Computed values

HSE03 gives SmCoSi3 in Fmm2, orthorhombic a N(E) within ~0.4 eV of EF of 0.393 states/eV per atom and a largest single-site spin moment (m_max) of 5.288 μB.

r2SCAN+rVV10 gives Ni substituting for Ir in Hf2MnIr in P4/mmm (1 in 8) a N(E) within ~0.4 eV of EF of 0.374 states/eV per atom.